Within HSE06 on r2SCAN geometries, an O atom (bonded to 1 Ga and 2 Zn at 1.87 to 1.91 Å) in amorphous InGaZnO4 (defect-free, quenched sample 2) (remark: such values missed their lab check; a learned potential made the glass) is found to have an electric quadrupole coupling constant C_Q of the O-17 nucleus of 5.09 MHz.